Simulation summary

Ga$_{2}$ZnTeO$_{6}$ (space group C2/c) by DFT (r2SCAN) => energy separation ΔE to the next valence band 0.00 eV
ordered BaTe$_{0.5}$S$_{0.5}$ (space group P6$_{3}$/mmc) by r²SCAN+rVV10 => energy separation ΔE to the next valence band 0.00 eV
AlAgSiSe$_{4}$ (space group I$\bar{4}$) by r²SCAN+rVV10 => energy separation ΔE to the next valence band 0.64 eV
Li$_{2}$InHP$_{2}$O$_{8}$ (space group P2$_{1}$) by DFT (r2SCAN) => energy separation ΔE to the next valence band 0.00 eV
AuFr$_{2}$Cl$_{5}$ (space group I4mm) by r²SCAN+rVV10 => energy separation ΔE to the next valence band 0.23 eV
Ag$_{2}$BaO$_{2}$ (space group I4$_{1}$/amd) by DFT (r2SCAN) => energy separation ΔE to the next valence band 0.00 eV
WOF$_{4}$ (space group I4) by r²SCAN+rVV10 => energy separation ΔE to the next valence band 0.00 eV
TaSbO4 (space group Pna21) by DFT (r2SCAN) => energy separation ΔE to the next valence band 0.00 eV
vacancy-ordered double perovskite Cs2SnBr6 (space group Fm-3m) by r²SCAN+rVV10 => energy separation ΔE to the next valence band 0.00 eV
Cs8P2S (space group Immm) by r²SCAN+rVV10 => energy separation ΔE to the next valence band 0.00 eV
MoTiMgO$_{6}$ (space group P4$_{2}$nm) by DFT (r2SCAN) => energy separation ΔE to the next valence band 0.21 eV
WNa$_{2}$O$_{2}$F$_{4}$ (space group Pbcn) by DFT (r2SCAN) => energy separation ΔE to the next valence band 0.00 eV
Sr2(OH)2BrCl (space group P3m1) by DFT (r2SCAN) => energy separation ΔE to the next valence band 0.00 eV
SrKF$_{3}$ (space group Pnma) by DFT (r2SCAN) => energy separation ΔE to the next valence band 0.00 eV
VCu$_{3}$Te$_{3}$S (space group R3m) by DFT (r2SCAN) => energy separation ΔE to the next valence band 0.18 eV
RbS$_{2}$IO$_{8}$ (space group C2/m) by DFT (r2SCAN) => energy separation ΔE to the next valence band 0.27 eV
Ba$_{3}$B$_{2}$N$_{4}$ (space group Immm) by DFT (r2SCAN) => energy separation ΔE to the next valence band 0.59 eV
CaNb2O4 (space group Pbcm) by DFT (r2SCAN) => energy separation ΔE to the next valence band 0.32 eV
TlKCs$_{2}$Br$_{6}$ (space group Fm$\bar{3}$m) by r²SCAN+rVV10 => energy separation ΔE to the next valence band 0.00 eV
C28H22N2Nd2O18 (space group P-1) by r²SCAN+rVV10 => energy separation ΔE to the next valence band 0.15 eV
HgNaCsS$_{2}$ (space group Cmme) by r²SCAN+rVV10 => energy separation ΔE to the next valence band 0.06 eV
BaCaH$_{2}$P$_{2}$O$_{8}$ (space group P2$_{1}$/c) by DFT (r2SCAN) => energy separation ΔE to the next valence band 0.00 eV
monoclinic Pr$_{2}$SiO$_{4}$Te by DFT (r2SCAN) => energy separation ΔE to the next valence band 0.16 eV
Sr3Ag2Sc2O5S2 (space group I4/mmm) by DFT (r2SCAN) => energy separation ΔE to the next valence band 0.00 eV
CeCs$_{2}$S$_{2}$Cl$_{2}$ (space group I4/mmm) by r²SCAN+rVV10 => energy separation ΔE to the next valence band 1.24 eV
OsCaBaO$_{6}$ (space group P312) by DFT (r2SCAN) => energy separation ΔE to the next valence band 0.08 eV
Ca4SbAsBr2 (space group P2/m) by r²SCAN+rVV10 => energy separation ΔE to the next valence band 0.14 eV
Nd$_{4}$O$_{4}$Se$_{3}$ (space group Amm2) by DFT (r2SCAN) => energy separation ΔE to the next valence band 0.07 eV
C$_{16}$H$_{14}$N$_{2}$OS$_{2}$ (space group C2) by r²SCAN+rVV10 => energy separation ΔE to the next valence band 0.01 eV
Cs$_{3}$SbO$_{4}$ (space group Pnma) by r²SCAN+rVV10 => energy separation ΔE to the next valence band 0.00 eV
C6H8CaN2O8S2 (space group P-1) by r²SCAN+rVV10 => energy separation ΔE to the next valence band 0.02 eV
Th$_{2}$S$_{5}$ (space group Pbcn) by DFT (r2SCAN) => energy separation ΔE to the next valence band 0.00 eV